Calculations on the ionizing electron–C2F3 collision in the gas phase that yields the CF2 cation, a neutral CF fragment and 2 free electrons (parent molecule: trifluorovinyl radical) with CCSD(T)//ωB97X-D3(BJ) (remark: not checked against measurements) yield a thermochemical reaction threshold ΔE(0 K) of 14.10 eV.